First-principles data

single Pd atom on free-standing ML 1H-MoSe$_{2}$ with a pair of nearest-neighbour vacant Se columns, adatom at its adsorption site, supercell with 77 sheet atoms by HSE06+rVV10 on r²SCAN+rVV10 geometries → HOMO energy referenced to vacuum at the atom-bearing face -5.60 eV, LUMO energy referenced to vacuum at the atom-bearing face -4.63 eV
pristine (100) surface of TiN, reaction Si(nBu)(OH)3 → Si(nBu)(OH)2* + OH* (Si(nBu)(OH)3 = butyltrihydroxysilane), in-plane cell area 1.16 nm² by optB88-vdW//r²SCAN+rVV10 (remark: r2SCAN+rVV10 missed its lab check on barriers) → activation energy E$_{a}$ referenced to the adsorbed state 0.68 eV, transition-state energy referenced to the reactants at infinite separation -1.24 eV